Computed values

1. Ta(110) on LiNbO3(11−20) (lithium niobate structure): r²SCAN+rVV10 (remark: this method failed its lab check) work of separation 2.76 J/m², work of adhesion (at most twice the metal's surface energy) 2.76 J/m², contact angle 92 degrees
2. Ba₄Sb₂O (001) (I4/mmm)/InGaN₂ (010) (Pmc2₁) [wurtzite (10-10)] stack: r²SCAN+rVV10 work of separation 1.81 J/m², shortest distance across 2.50 Å, interface dipole -1.32 eV